DFT results

CaPd5 [P6/mmm]
functional: RPBE
remark: not checked against measurements
product ρλ of resistivity and mean free path (constant mean free path, along a): 12.7 ×10⁻¹⁶ Ω m²
product ρλ of resistivity and mean free path (constant mean free path, along c): 6.97 ×10⁻¹⁶ Ω m²
product ρλ of resistivity and mean free path (constant mean free path, averaged over directions): 9.96 ×10⁻¹⁶ Ω m²

TiNiSi-type LaPtSn, at the r2SCAN equilibrium geometry, lattice constants ordered b < a < c
functional: DFT (PBEsol)
mean Fermi velocity: 3.46 ×10⁵ m/s